| Crystal | Symmetry | Functional | Remark | ΔE_mix vs. R-3 La6IrCo and R-3 La6IrNi [meV atom⁻¹] |
|---|---|---|---|---|
| La18Ir3CoNi2 | P-1 | HSE06 hybrid DFT | doubtful: it includes the strain energy of another functional's geometry | -0.630 |